Computed values

## non-crystalline In-Ga oxide of metal composition In:Ga = 1:1, Ga atom (bonded to 4 O; 2.67 Å from the defect) at an O vacancy (charge +2; the missing O was bonded to 1 In and 2 Ga; nearest metals Ga at 1.8 Å, In at 2.3 Å, Ga at 2.7 Å, Ga at 2.8 Å and In at 3.2 Å)
DFT-r2SCAN results
remark: such values missed their lab check; a learned potential made the glass; includes a lasting rearrangement of the glass
quadrupole coupling C_Q of ⁷¹Ga: -25.5 MHz
field-gradient asymmetry η: 0.72

## t-phase ZrO$_{2}$ (space group P42/nmc) with 12.5 cation% Y and 12.5 cation% Nb, 0 GPa, Zr$_{24}$Y$_{4}$Nb$_{4}$O$_{64}$ quasirandom supercell, single configuration
r2SCAN+rVV10 results
mean Born effective charge of Y: 4.06 e
mean Born effective charge of Zr: 5.47 e
mean Born effective charge of Nb: 5.97 e
mean Born effective charge of O: -2.68 e

## aqueous-phase peracetic acid oxidation of the Si-Ge bond in a SiH$_{2}$(OH)-Ge(GeH$_{3}$)$_{3}$ cluster representing SiGe, 3 additional explicit water molecules, 1 M etchant, stepwise oxidation
ωB97M-V/SMD//B3LYP-D4 results
remark: this method missed its lab check
electronic energy of the product complex relative to the separated reactants: -498.4 kJ/mol

## unmodified gold (111), ordered monolayer of the thiol C18H38S (R-SH → RS* + ½ H2, R = octadecyl), coverage 5.49 molecules nm⁻², 2 per surface cell
BEEF-vdW on rev-vdW-DF2 geometries results
remark: not checked against measurements; without the herringbone reconstruction
work function of the uncoated surface: 5.37 eV

## SiHCl$_{3}$ + Al(CH$_{3}$)$_{3}$ → SiCl$_{3}$CH$_{3}$ + AlH(CH$_{3}$)$_{2}$ (gas-phase ligand exchange)
PW6B95-D3(BJ)//ωB97X-D3(BJ) results
remark: not checked against measurements
activation enthalpy at 298 K (from separated reactants, singlet path): 67.3 kJ/mol

## gas-phase reaction CH3N(CH3)CH2CHNCH3 → CH3N(CH3)CH2CHN + CH3
RPBE//PBE0-D3(BJ) results
remark: not checked against measurements
reaction enthalpy at 298 K: 270.3 kJ/mol

## free-standing SnO$_{2}$(001) (α-PbO$_{2}$-type parent phase, Pbcn, No. 60, thickness of 4 cation layers), indices in the a, b, c = 4.7, 5.7, 5.2 Å setting, adsorbate-free
r2SCAN+rVV10 results
remark: not checked against measurements; it may have no barrier to the lower form; only metastable
spacing between cation layers 1 and 2 (counted from the face with the higher vacuum level): 2.589 Å
spacing between cation layers 2 and 3 (counted from the face with the higher vacuum level): 2.670 Å
spacing between cation layers 3 and 4 (counted from the face with the higher vacuum level): 2.622 Å

## bare NiAl(110), O atom (bonded to H and C) of intact adsorbed acetic acid, coverage 1.08 per nm²
PBEsol ΔSCF on r2SCAN+rVV10 geometries results
remark: its lab check passed, but had no case like this; at best metastable, as a reacted form is lower
core-level O 1s binding energy (from the Fermi level, calibrated to one measured line): 533.60 eV

## 3C-SiC (space group F-43m) doped with 1.8×10²¹ cm⁻³ N occupying 3.7% of the C sites, periodically doped with neutral impurities, r2SCAN cell parameters from before doping, excluding SOC
HSE06 on r2SCAN geometries results
remark: not checked against measurements
number of free electrons per dopant: 1
calculated band gap of the undoped host: 2.224 eV

## gas-phase electron-impact dissociative ionization e + TiF$_{2}$(OH) → TiF(OH)⁺ + F + 2e
r2SCAN-D4//ωB97X-D3(BJ) results
remark: not checked against measurements
thermochemical threshold energy at 0 K: 13.76 eV

## atomic H adsorbed on α-cristobalite SiO2(101) with 4.9 F per nm², at an adsorbate coverage of 0.61 per square nanometre
r2SCAN+rVV10 results
shortest nonbonded distance from adsorbate H to surface Si: 3.29 Å

## transition state of the gas-phase ligand exchange Ru(acac)2(CO)2 + Si2H6 → RuH(acac)(CO)2 + CH3C(O)CHC(CH3)OSiH2SiH3, singlet path; acac: acetylacetonate
ωB97X-D3(BJ) results
Ru-O distance (breaking bond): 2.10 Å
Ru-O Mayer bond order (breaking bond): 0.21
Si-H distance (breaking bond): 1.77 Å
Si-H Mayer bond order (breaking bond): 0.38
Ru-H distance (forming bond): 1.63 Å
Ru-H Mayer bond order (forming bond): 0.57